| compound | case | functional | atomic-sphere magnetic moment of the GeH2 group at t = 309.34 fs [μB] | atomic-sphere magnetic moment of the GeH2 group at t = 405.34 fs [μB] | atomic-sphere magnetic moment of the GeH2 group at t = 510.34 fs [μB] | atomic-sphere magnetic moment of the GeH2 group at t = 627.34 fs [μB] |
|---|---|---|---|---|---|---|
| (100)-oriented Si0.5Ge0.5 (2×1 reconstruction, starting termination of one H per dimer atom, subsequent HF uptake of 3.3 nm⁻²) | recoil ejection of GeH2 from the surface, 6.368 eV of recoil energy imparted along the outward normal to the entire GeH2 moiety, attached via 2 Ge–Si bonds with its Ge lying 3.16 Å beneath the topmost atom, 1.22 nm² simulation cell, 0 K, single run | r²SCAN molecular dynamics | 0.00 | 0.00 | 0.00 | 0.00 |